DFT results

hexagonal LuRbTe2 in P6_3/mmc; DFT-LDA; formation energy: -1.3 eV per atom
tetragonal Hf4CN2 in I-4m2; SOGGA; formation energy: -1.4 eV per atom
IrPdSi in F-43m; r2SCAN meta-GGA; formation energy: -0.6 eV per atom
rhombohedral Ta2B in R3m; SCAN (remark: doubtful: it includes the strain energy of another functional's geometry); formation energy: -0.3 eV per atom
TaVIr2O8 in Immm; DFT (PBEsol); formation energy: -1.8 eV per atom
orthorhombic TiLuNO2 in I2_12_12_1; MACE-MPA-0+D3(BJ) (machine-learned potential); formation energy: -2.9 eV per atom
monoclinic InAgRb2I4 in P2/m; AM05 (remark: doubtful: it includes the strain energy of another functional's geometry); formation energy: -0.9 eV per atom
cubic Cu7Au in Fm-3m; HSE06 hybrid DFT; formation energy: 0.0 eV per atom
monoclinic CaP2 in P2_1/m; AM05 (remark: doubtful: it includes the strain energy of another functional's geometry); formation energy: -0.8 eV per atom
tetragonal CuSrCl4 in I4/mcm; revTPSS (remark: not the ground state; doubtful: it includes the strain energy of another functional's geometry); formation energy: -1.5 eV per atom
monoclinic BiAg5F8 in C2/m; SOGGA11 (remark: doubtful: it includes the strain energy of another functional's geometry); formation energy: -1.1 eV per atom
orthorhombic Zn2MgO3 in Immm; WC; formation energy: -2.0 eV per atom